First-principles data

Calculations on TiTa2NbCo8 (space group No. 160) (+0.8% axial strain in the [0001] direction) with MACE-MPA-0 (machine-learned potential) yield an E_strained − E_unstrained of 0.547 meV atom⁻¹ and a uniaxial stress (tension positive) of 1.726 GPa. Calculations on GaAlP2 (space group P3m1) (at 1.5 GPa) with PW91 (remark: without LO-TO splitting) yield a highest Γ-point phonon frequency of 435 cm^-1. With DFT (PBE), we obtain for YLuAl2O6 (space group R3) a mass density of 6.622 g cm⁻³, an average nearest-neighbor distance of 1.963 Å, a lattice constant a of 5.287 Å and a c lattice constant of 12.86 Å. With r2SCAN meta-GGA, we obtain for YScO3 (space group No. 155) (remark: without LO-TO splitting) a highest Γ-point phonon frequency of 612 cm^-1.